First-principles data

At the RPBE level, W self-diffusion along the Σ3 (111)[1-10] symmetric tilt grain boundary in bcc W (remark: the same calculation in r2SCAN missed its lab check) shows a tungsten vacancy migration barrier in the [1-10] direction of 0.44 eV, a tungsten vacancy migration barrier in the [11-2] direction of 0.44 eV, an E_m of the W self-interstitial along [1-10] of 1.49 eV and an E_m of the W self-interstitial along [11-2] of 1.49 eV.